Computed values

When anatase (titania) is calculated with PBE, the wavenumber of the lowest-lying optical phonon at the Brillouin zone centre (negative if imaginary) is 115.7 cm⁻¹.
When cubic cobalt chromium silicide Co2CrSi (space group Fm-3m, No. 225) is calculated with LDA, the wavenumber of the lowest-lying optical phonon at the Brillouin zone centre (negative if imaginary) is 250.8 cm⁻¹.
We ran MACE-MPA-0 (machine-learned potential) on tetragonal Zr5CN4 (space group I4/m, No. 87) and found that its wavenumber of the lowest-lying optical phonon at the Brillouin zone centre (negative if imaginary) is 144.2 cm⁻¹.
When orthorhombic Ga3As2Sb (space group Imm2, No. 44) ((100) in-plane biaxial strain of -2%) is calculated with MACE-MPA-0+D3(BJ) (machine-learned potential), the wavenumber of the lowest-lying optical phonon at the Brillouin zone centre (negative if imaginary) is 60.45 cm⁻¹.
When GeGa2Te4 (space group I-4m2) (on the lattice of GeSc2Te4) is calculated with PBEsol, the wavenumber of the lowest-lying optical phonon at the Brillouin zone centre (negative if imaginary) is -51.12 cm⁻¹.
We ran PBE on tetragonal Ag2FBr (space group P4/nmm, No. 129) and found that its wavenumber of the lowest-lying optical phonon at the Brillouin zone centre (negative if imaginary) is -48.30 cm⁻¹.
When tetragonal Sc2O2Te (space group I4/mmm, No. 139) is calculated with MACE-MPA-0 (machine-learned potential), the wavenumber of the lowest-lying optical phonon at the Brillouin zone centre (negative if imaginary) is 47.58 cm⁻¹.
When body-centered tetragonal zinc(II) oxide (ε_biax = +3% in the (001) plane, all other strains zero) is calculated with r2SCAN, the wavenumber of the lowest-lying optical phonon at the Brillouin zone centre (negative if imaginary) is 77.50 cm⁻¹.
We ran r2SCAN on orthorhombic tungstic oxide (WO3) (space group Cmcm, No. 63) (uniaxial strain ∥ [100]: -3%, transverse dimensions constant) and found that its wavenumber of the lowest-lying optical phonon at the Brillouin zone centre (negative if imaginary) is -89.49 cm⁻¹.
We ran PET-OMat-S (machine-learned potential) on tetragonal barium calcium vanadium oxide BaCaVO4 (space group I4mm, No. 107) and found that its wavenumber of the lowest-lying optical phonon at the Brillouin zone centre (negative if imaginary) is -54.71 cm⁻¹.
When tetragonal ordered HgSe0.5Te0.5 (space group P-4m2, No. 115) (cell parameters taken from Cd2SeTe) is calculated with MACE-MPA-0 (machine-learned potential), the wavenumber of the lowest-lying optical phonon at the Brillouin zone centre (negative if imaginary) is 19.19 cm⁻¹.
When rhombohedral ordered Mg0.5Zn0.5O (space group R3m, No. 160) is calculated with PBEsol, the wavenumber of the lowest-lying optical phonon at the Brillouin zone centre (negative if imaginary) is 117.1 cm⁻¹ and the relative permittivity εr (electronic contribution, averaged over directions) is 3.867.